Calculated properties

With r2SCAN ΔSCF on r2SCAN+rVV10 geometries, we obtain for a surface Ge atom (bonded to H and 2 Ge, and to C of the adsorbate; 1.4 Å below the adsorbate-free surface's top heavy atom) beside reacted CO2 (inserted into a surface Ge-Si bond) on Si0.5Ge0.5(100), with OH on each dimer's Si and H on its Ge, on alternate sides of the row (coverage 0.82 per nm²) (remark: one random arrangement of the alloy; a 3p hole stands in for the 3d one; other products may be lower) a core-level Ge 3d5/2 binding energy (from the vacuum level of the adsorbate-free surface, calibrated to one measured line) of 33.85 eV, a core-level Ge 3d5/2 binding-energy shift (relative to the substrate's own line) of 0.54 eV, an initial-state part of the Ge 3d5/2 shift (relative to the substrate's own line) of 0.18 eV and a final-state (screening) part of the Ge 3d5/2 shift (relative to the substrate's own line) of 0.36 eV.

With PBEsol ΔSCF on r2SCAN+rVV10 geometries, we obtain for a surface Ge atom (bonded to 4 Ge; 2.0 Å below the surface's top heavy atom; one of 12 alike) of H-terminated Ge(110) (one H per top-layer Ge atom) (remark: a 3p hole stands in for the 3d one) a core-level Ge 3d5/2 binding energy (from the vacuum level, calibrated to one measured line) of 33.75 eV and a core-level Ge 3d5/2 binding-energy shift (relative to the substrate's own line) of 0.04 eV.

Calculations on a Ge atom (bonded to 4 I) of gaseous germanium tetraiodide (GeI4) (single molecule in vacuum) with PBEsol ΔSCF on r2SCAN+rVV10 geometries (remark: a 3p hole stands in for the 3d one) yield a core-level Ge 3d5/2 binding energy (from the vacuum level, calibrated to one measured line) of 37.94 eV and a core-level Ge 3d5/2 binding-energy shift (relative to Ge bonded to 4 H in gaseous GeH4) of 1.09 eV.

With PBEsol ΔSCF on r2SCAN+rVV10 geometries, we obtain for a Ge atom (bonded to 4 C) of gaseous tetramethylgermane (GeMe4) (single molecule in vacuum) (remark: a 3p hole stands in for the 3d one) a core-level Ge 3d5/2 binding energy (from the vacuum level, calibrated to one measured line) of 35.43 eV and a core-level Ge 3d5/2 binding-energy shift (relative to Ge bonded to 4 H in gaseous GeH4) of -1.42 eV.

Calculations on GeO₂(110) (rutile, clean surface) with HSE06 ΔSCF on r2SCAN+rVV10 geometries (remark: its lab check passed, but had no case like this; a 3p hole stands in for the 3d one) yield a core-level Ge 3d5/2 binding energy (interior line, about 6 Å deep, from the vacuum level, calibrated to one measured line) of 38.74 eV.